r²SCAN predicts that RbBO<sub>2</sub> (rubidium metaborate) in Fd-3m has a net magnetization of 0.00 Bohr magnetons per atom.

r²SCAN predicts that beta-Sn2P2O7 in P-1 has a net magnetization of 0.00 Bohr magnetons per atom.

r²SCAN predicts that ZnNa<sub>2</sub>GeO<sub>4</sub> in Pc has a net magnetization of 0.00 Bohr magnetons per atom.

GGA-PBEsol predicts that ZnPt<sub>2</sub>Li<sub>2</sub>Ge<sub>2</sub> in Pmm2 has a net magnetization of 0.00 Bohr magnetons per atom.

r2SCAN+rVV10 gives GaAcO<sub>3</sub> in Cm a net magnetization of 0.00 Bohr magnetons per atom.

r²SCAN gives LiPt3Sn2 in P6/mmm a net magnetization of 0.00 Bohr magnetons per atom.

r2SCAN+D4 gives AlOCl (aluminum oxychloride) in Pmmn a net magnetization of 0.00 Bohr magnetons per atom.

r2SCAN+rVV10 gives Cd<sub>2</sub>SrGe<sub>2</sub> in I4/mmm a net magnetization of 0.00 Bohr magnetons per atom.

r²SCAN predicts that Zn<sub>4</sub>TeBr<sub>6</sub> in F-43m has a net magnetization of 0.00 Bohr magnetons per atom.

r²SCAN predicts that Bi<sub>4</sub>Rh<sub>5</sub>Dy<sub>4</sub> in P-43m (remark: 4f moments left out) has a net magnetization of 0.12 Bohr magnetons per atom.

r2SCAN+rVV10 gives ThTl<sub>2</sub>Cl<sub>6</sub> in R-3 a net magnetization of 0.00 Bohr magnetons per atom.

r2SCAN+rVV10 gives K2C6Te in P-3m1 a net magnetization of 0.00 Bohr magnetons per atom.

GGA-PBEsol predicts that ThPtSi3 in I4mm has a net magnetization of 0.00 Bohr magnetons per atom.

r²SCAN predicts that TaTlSe<sub>2</sub> in P-6m2 has a net magnetization of 0.00 Bohr magnetons per atom.

r²SCAN predicts that Bi<sub>2</sub>PtLi<sub>5</sub> in P-4m2 has a net magnetization of 0.00 Bohr magnetons per atom.

r2SCAN+U gives WNa<sub>4</sub>O<sub>5</sub> in P-1 a net magnetization of 0.00 Bohr magnetons per atom.